Computed values

## alpha-Li2O, +1.6% biaxial strain in the (110) plane
DFT (r2SCAN) results
strain energy per atom: 2.526 meV/atom
mean in-plane normal stress in the tension-positive convention: 3.084 GPa

## Lu2Ti2O7 (space group C2/m), +3% uniaxial strain along [001], other dimensions held
PET-OMat-S (machine-learned potential) results
strain energy per atom: 7.531 meV/atom
uniaxial stress (tension positive): 5.538 GPa

## barium lead oxide (Ba4PbO5) (space group I4, no. 79), +1% biaxial strain in the (001) plane
SCAN+rVV10 results
strain energy per atom: 1.554 meV/atom
mean in-plane normal stress in the tension-positive convention: 1.388 GPa

## tin telluride (SnTe) (space group R-3m, no. 166), +1.5% biaxial strain in the (0001) plane, other dimensions held
optB88-vdW results
strain energy per atom: 3.740 meV/atom
mean in-plane normal stress in the tension-positive convention: 1.075 GPa

## potassium gold oxide (KAuO2) (space group Cmcm, no. 63), -1.5% biaxial strain in the (001) plane
DFT (r2SCAN) results
strain energy per atom: 1.923 meV/atom
mean in-plane normal stress in the tension-positive convention: -1.110 GPa

## Ba4OP2 (space group Cmce, no. 64), +0.5% biaxial strain in the (001) plane
optB88-vdW results
strain energy per atom: 0.305 meV/atom
mean in-plane normal stress in the tension-positive convention: 0.296 GPa

## Sb2S2Te (space group R-3m), +0.75% biaxial strain in the (0001) plane
optB86b-vdW results
strain energy per atom: 0.776 meV/atom
mean in-plane normal stress in the tension-positive convention: 0.633 GPa

## AuGeTe4 (space group C2/m, no. 12), -1.2% biaxial strain in the (010) plane
MACE-MPA-0 (machine-learned potential) results
strain energy per atom: 1.841 meV/atom
mean in-plane normal stress in the tension-positive convention: -0.285 GPa

## BSe (space group R-3m, no. 166), +1.6% biaxial strain in the (0001) plane, other dimensions held
HSE06+D3(BJ) results
strain energy per atom: 7.315 meV/atom
mean in-plane normal stress in the tension-positive convention: 4.583 GPa

## B2 CoFe (space group Pm-3m, no. 221), -3% biaxial strain in the (111) plane, other dimensions held
PET-OMat-S (machine-learned potential) results
strain energy per atom: 24.70 meV/atom
mean in-plane normal stress in the tension-positive convention: -8.384 GPa

## BaSr3SbBr5 (space group Imm2), -2.4% biaxial strain in the (010) plane
DFT-PBEsol results
strain energy per atom: 7.102 meV/atom
mean in-plane normal stress in the tension-positive convention: -1.347 GPa

## lithium tantalum bismuth oxide (Li2TaBiO6) (space group R3, no. 146), +1.5% biaxial strain in the (0001) plane
DFT (r2SCAN) results
strain energy per atom: 3.390 meV/atom
mean in-plane normal stress in the tension-positive convention: 3.232 GPa

## ordered Mg0.75Zn0.25O (space group Cmmm, no. 65), +2% biaxial strain in the (001) plane
SCAN+rVV10 results
strain energy per atom: 8.775 meV/atom
mean in-plane normal stress in the tension-positive convention: 7.558 GPa

## titanium zinc cobalt nitride (Ti4ZnCoN2) (space group Amm2, no. 38), -2.4% biaxial strain in the (010) plane
PET-OMat-S (machine-learned potential) results
strain energy per atom: 17.14 meV/atom
mean in-plane normal stress in the tension-positive convention: -9.605 GPa

## zinc molybdenum nitride (Zn3MoN4) (space group Pmn2_1, no. 31), -3% biaxial strain in the (001) plane, other dimensions held
PET-OMat-S (machine-learned potential) results
strain energy per atom: 23.59 meV/atom
mean in-plane normal stress in the tension-positive convention: -10.74 GPa

## full-Heusler TaFe2Al (space group Fm-3m), +1.6% biaxial strain in the (110) plane
DFT-PBEsol results
strain energy per atom: 9.092 meV/atom
mean in-plane normal stress in the tension-positive convention: 7.207 GPa

## titanium niobium oxide (TiNbO4) (space group I-4m2, no. 119), +1% uniaxial strain along [001]
SevenNet-0 (machine-learned potential) results
strain energy per atom: 0.312 meV/atom
uniaxial stress (tension positive): 0.811 GPa

## NiPtCu8 (space group P4/m), +0.8% biaxial strain in the (001) plane
PET-MAD-S 1.6 (machine-learned potential) results
strain energy per atom: 0.730 meV/atom
mean in-plane normal stress in the tension-positive convention: 1.198 GPa

## indium gallium aluminum nitride (InGaAlN3) (space group P3m1, no. 156), +2% uniaxial strain along [0001], other dimensions held
DFT (r2SCAN) results
strain energy per atom: 5.539 meV/atom
uniaxial stress (tension positive): 7.358 GPa

## cadmium mercury thallium chloride (Cd3HgTl4Cl4) (space group I-42m, no. 121), +2.4% biaxial strain in the (001) plane, other dimensions held
hybrid DFT (HSE06) results
strain energy per atom: 4.826 meV/atom
mean in-plane normal stress in the tension-positive convention: 0.967 GPa

## AgCaSe4SrY (space group P2/m, no. 10), +1.6% biaxial strain in the (001) plane, other dimensions held
MACE-MPA-0 (machine-learned potential) results
strain energy per atom: 4.764 meV/atom
mean in-plane normal stress in the tension-positive convention: 1.728 GPa

## CsAuMgTe2 (space group Cmme), +3% biaxial strain in the (010) plane
DFT-PBEsol results
strain energy per atom: 4.713 meV/atom
mean in-plane normal stress in the tension-positive convention: 0.703 GPa

## calcium fluoride (CaF2) (space group Fm-3m, no. 225), +2% uniaxial strain along [110]
DFT-PBEsol results
strain energy per atom: 1.562 meV/atom
uniaxial stress (tension positive): 1.879 GPa

## Hg2SeTe2Zn (space group Imm2, no. 44), -3.6% uniaxial strain along [100]
SOGGA11 results
strain energy per atom: 6.726 meV/atom
uniaxial stress (tension positive): -1.714 GPa